RPA+rSE@PBEsol//r²SCAN+rVV10 run on AlMe2Cl adsorbed on hydroxylated monoclinic ZrO2(-111), with 4.5 bridging OH per nm², coverage 0.75 per nm², intact (remark: not checked against measurements; partly dissociated, with a bond stretched by over 18%; counts from the monomer, though the vapour can be largely dimers; a bond of the surface opens) finished: adsorption energy, negative when adsorption is favourable = -2.63 eV
HSE06 ΔSCF on r²SCAN+rVV10 geometries run on α-cristobalite SiO2(101) with 4.9 single silanols per nm², Y atom (bonded to 15 C, and to O of the surface) of intact adsorbed YCp3, coverage 0.61 per nm² (remark: its lab check passed, but had no case like this; its calibration, in a metal, may not carry over; less sure for a transition metal in a compound) finished: BE(Y 3d5/2) relative to E_vac of the surface prior to adsorption (single-line experimental calibration) = 162.16 eV
B2GP-PLYP-D3(BJ)//ωB97X-D3(BJ) run on gas-phase ion-pair formation e⁻ + MoCl4(NEt2) → MoCl4⁻ + NEt2⁺ (rearranged) + e⁻ (remark: not checked against measurements) finished: E_th (thermochemical, 0 K) = 4.59 eV
r²SCAN+rVV10//rev-vdW-DF2 run on the reaction Al(C2H5)3Cl* + TiCl3* → Al(C2H5)2Cl* + Ti(C2H5)Cl3* on Al-terminated γ-TiAl(110) (remark: this method puts whole depositions too far uphill; the energy of spin polarization is rev-vdW-DF2's; the slab's lower magnetic state isn't used) finished: energy of reaction with all species adsorbed separately = -1.06 eV
harmonic transition-state theory on RPBE//rev-vdW-DF2 run on decomposition of adsorbed CH2N to adsorbed HCN and adsorbed H on silicon-terminated TiSi(210) (indexed with b < c < a) finished: log10 of the rate constant of the forward reaction in s⁻¹ at 200 °C = -0.7, log10 of the rate constant of the forward reaction in s⁻¹ at 300 °C = 1.7, log10 of the rate constant of the forward reaction in s⁻¹ at 400 °C = 3.4, log10 of the reverse rate constant in s⁻¹ at 300 °C, per site at unit coverages = 6.6
transition-state theory on optB88-vdW//r²SCAN+rVV10 run on wurtzite CoO(0001) with 5.7 bridging OH per nm² (a model of cobalt's native oxide), MoCl5 adsorbed on a full inhibitor layer of acetylacetone (enol) (bound by Hacac + OH* → C5H7O2* + H2O; 2.8 per nm²), 1.40 nm² cell, gas at 10 Pa (remark: not checked against measurements; a surface atom is drawn up, over an unknown barrier; its electronic state is in doubt; this method nearly closes the oxide's gap; with estimated vibrations) finished: log10 θ_eq of the intact molecule at 400 °C, neglecting reactions = 0.0
PBE0-D3(BJ) run on gas-phase reaction Si2Cl6 → Si(SiCl3)Cl2 + Cl finished: d(Si-Cl) to the leaving ligand in the reactant = 2.032 Å, Wiberg-Mayer bond order to the leaving group (total) = 0.90, relaxed force constant of the breaking bond = 293 N/m, net charge on the dissociating ligand in the undissociated reactant from Bader analysis = -0.74 e, vertical bond dissociation energy, electronic energy only = 444 kJ mol⁻¹
r²SCAN+rVV10 run on 4H-SiC(0001), with one H on each top Si atom, after replacing 12.2 H per nm² by F, 0.98 nm² cell (remark: a rebuilt layer, which a real surface needn't reach; on the hexagonally stacked one of this polytype's two terraces) finished: avg. Bader partial charge prior to modification, surface Si binding 1 added F = 2.87 e, q_Si from Bader analysis, averaged over surface Si with 1 bonded added F, after modification = 3.04 e, avg. Si-C back bond length, surface before modification, intact bonds, surface Si with 1 added F = 1.879 Å, mean Si–C back-bond length after modification, intact back bonds of surface Si bonded to 1 added F = 1.875 Å